DFT results

1. removal of one hydrogen atom from an isolated BaH$_2$ molecule to leave BaH: CCSD(T)//ωB97X-D3(BJ) (remark: not checked against measurements) bond strength (BDE, 0 K) 2.40 eV
2. the reaction Ir(acac)3(g) + 3/2 BH3(g) → Ir(s) + 3/2 BH2OC(CH3)(CHC(CH3)(O))(g) + 3/2 Hacac(g), Hacac: acetylacetone (enol), acac: acetylacetonate: r²SCAN+rVV10//rev-vdW-DF2 (remark: this method missed its lab check, putting depositions too far uphill) ΔE$_{el}$ for the reaction -3.90 eV, free energy change of the reaction at 200 °C, 1 bar of each gas -4.41 eV, free energy change of the reaction at 300 °C, 1 bar of each gas -4.53 eV, free energy change of the reaction at 400 °C, 1 bar of each gas -4.65 eV
3. Mo(110), with half a layer of O in threefold hollows (2×1), C atom (bonded to H and 2 C; one of 4 alike) of intact adsorbed benzotriazole, coverage 0.89 per nm²: r²SCAN ΔSCF on r²SCAN+rVV10 geometries (remark: its lab check passed, but had no case like this) Fermi-referenced C 1s XPS binding energy calibrated to a single measured peak 284.25 eV
4. gas-phase dissociative electron attachment e⁻ + ZrCl3(dmp) → ZrCl3 + dmp⁻, dmp: 3-dimethylaminopropyl: B2GP-PLYP-D3(BJ)//ωB97X-D3(BJ) (remark: not checked against measurements) thermodynamic threshold energy at 0 K 3.96 eV